Q: What does r2SCAN give for the (110) surface of spinel ZnIn2O4 (space group Fd-3m) (ending in half a plane of InO2 over ZnInO2)?
A: The surface energy is 1.48 J/m².

Task: estimate the r2SCAN+rVV10 result for the (0001) surface plane of 1T-titanium diselenide (space group P-3m1, No. 164) (Se-terminated, with Ti beneath).
Answer: surface energy 0.18 J/m²

Q: What does HSE06 give for an Al dopant on a Si site adjacent to an interstitial Li atom in alpha-quartz silica (remark: some electrons of Al_Si–Li_i(-2) may be the host's own; the host may rearrange around Li_i(-1))?
A: The binding energy (positive if they attract) (Fermi level at the conduction band's bottom) is -0.47 eV.

Task: estimate the r2SCAN result for monoclinic SrBiO3 (space group P21/c, No. 14).
Answer: computed band gap 0.72 eV

Task: estimate the r2SCAN result for the (10-14) surface plane of rhombohedral MgPdO3 (space group R3c, No. 161) (O-terminated, with O and Pd beneath).
Answer: work function 7.50 eV

Q: What does HSE06 give for an O dopant on a P site in tetragonal K2Mg2AsP (space group P4mm, No. 99)?
A: The transition level above valence band (+1/0) is 1.74 eV and the transition level below conduction band (+1/0) is 0.53 eV.

Q: What does r2SCAN+rVV10 give for a random alloy of ZnTe0.622Se0.378 (space group F-43m)?
A: The volume is 25.9 Å³ per atom.

Task: estimate the HSE06 result for the (112) surface plane of tetragonal lutetium tantalate (LuTaO4) (space group I41/a, No. 88) (O-terminated, with 2 O, O and Lu2Ta2 beneath, from the bulk band edges).
Answer: electron affinity 1.98 eV

Q: What does r2SCAN+U+rVV10 give for monoclinic CaVBr4 (space group C2/m, No. 12)?
A: The computed layer band gap is 3.13 eV and the computed layer least direct gap is 3.24 eV.

Q: What does r2SCAN give for the (101) surface plane of tetragonal BaPdIn2Sn (space group I4mm, No. 107) (terminated by a half layer of Ba, with In beneath)?
A: The work function is 2.51 eV.

Task: estimate the HSE06 result for a random substitutional alloy of V1.25Nb0.75O5 (space group C2/c, No. 15).
Answer: gaps to the conduction edge at other points (zone-boundary point k = (1, 0, 0)) 3.00 eV, gaps to the conduction edge at other points (near k = (0.75, 0, −0.37)) 3.03 eV, gaps to the conduction edge at other points (zone-boundary point k = (0.5, 0.5, 0)) 3.33 eV, gaps to the conduction edge at other points (near k = (0, 0.55, 0)) 3.35 eV and gaps to the conduction edge at other points (near k = (0.1, 0.45, 0.04)) 3.36 eV

Task: estimate the r2SCAN result for the (21-30) surface plane of hexagonal octalithium silicate (Li8SiO6) (space group P63cm, No. 185) (terminated by LiO (out of Li2O), with LiO (out of Li2O), Li (out of Li2O), Li3O3, Li (out of Li2O) and Li beneath).
Answer: surface energy 1.04 J/m²